DFT results

Calculations on aqueous-phase [Y(C<sub>2</sub>H<sub>3</sub>O<sub>2</sub>)(OH)(H<sub>2</sub>O)<sub>5</sub>]+ (distorted dodecahedral, singlet, ligand bound by 2 carboxyl O; ligand, in any protonation state: acetate) with ωB97M-V/SMD//B3LYP-D4 with no outer waters yield an Y-O(carboxyl) bond order (Wiberg) of 0.28, an Y-OH bond order (Wiberg) of 0.70, a smallest WBI between Y and a coordinated water molecule of 0.28 and a highest WBI among the Y–H2O bonds of 0.30.